Within r2SCAN, Al substituting for Cu at the (211) twin boundary in θ-CuAl2 (1.36 at/nm² of solute) (remark: not checked against measurements; may include another fault beside the boundary) is found to have a most-stable-site segregation energy, bulk CuAl₂ same-site reference, negative when bound of -0.39 eV.